PBEsol gives a (010) slab of Ta2WMo2 (space group #69) (slab thickness = 9.1 Å) an electronic density of states near the Fermi level (within about 0.2 eV) of 0.794 states/eV per atom.
PBE gives ordered PtGe0.5Si0.5 (space group #11) an electronic density of states near the Fermi level (within about 0.2 eV) of 0.267 states/eV per atom.
PBE predicts that a (100) slab of TaVN (space group #129) (slab thickness = 6.1 Å) has an electronic density of states near the Fermi level (within about 0.2 eV) of 0.964 states/eV per atom.
PBE gives a (100) thin film of Pt2NiTe3 (slab thickness of about 8 Å, surface indexed in the ordered cell) an electronic density of states near the Fermi level (within about 0.2 eV) of 0.524 states/eV per atom.
BLYP gives RuIr (space group P-6m2) an electronic density of states near the Fermi level (within about 0.2 eV) of 0.885 states/eV per atom and an average Fermi velocity of 5.614 10⁵ m/s.
r2SCAN+D3(BJ) gives a free-standing 2D crystal of CuSnO2 (space group #99) (2 monolayers) an electronic density of states near the Fermi level (within about 0.2 eV) of 0.227 states/eV per atom.
optB88-vdW predicts that a (001) slab of body-centered cubic Mo (slab thickness = 15.8 Å) has an electronic density of states near the Fermi level (within about 0.2 eV) of 0.832 states/eV per atom.
PBEsol predicts that a (10-11) slab of Ta2C (space group #166) (slab thickness = 13.2 Å) (remark: doubtful: the cells may differ in a second way, such as a distortion that only some of them made, so their differences needn't come from the stated change) has an electronic density of states near the Fermi level (within about 0.2 eV) of 0.453 states/eV per atom.
PBEsol predicts that AuNiPdSn (space group #156) has an electronic density of states near the Fermi level (within about 0.2 eV) of 0.505 states/eV per atom and an average Fermi velocity of 4.808 10⁵ m/s.
AM05 predicts that the (001) surface of Ni3Al4 (space group C2/m) (9.1 Å film) (remark: doubtful) has an electronic density of states near the Fermi level (within about 0.2 eV) of 0.559 states/eV per atom.
r2SCAN gives a (100) slab of CoCu (space group #12) (slab thickness = 12.1 Å) an electronic density of states near the Fermi level (within about 0.2 eV) of 0.604 states/eV per atom, a spin polarization near the Fermi level of -48.75 % and a maximum spin magnetic moment on a single atom of 1.891 μB.
r2SCAN gives the (100) surface of TaNb3N4 (space group Imm2) (4.4 Å film) an electronic density of states near the Fermi level (within about 0.2 eV) of 0.618 states/eV per atom.